When the EI fragmentation pathway ScF + e⁻ → Sc⁺ + F + 2e⁻ (gas phase) is calculated with PBE0-D3(BJ)//ωB97X-D3(BJ) (remark: not checked against measurements), the thermodynamic threshold energy at 0 K is 12.49 eV.
We ran ωB97M-V//ωB97X-D3(BJ) on the gas-phase dissociative ionization e⁻ + IrO2Br → IrO2 + Br⁺ + 2 e⁻ (remark: not checked against measurements) and found that its thermodynamic threshold energy at 0 K is 14.50 eV.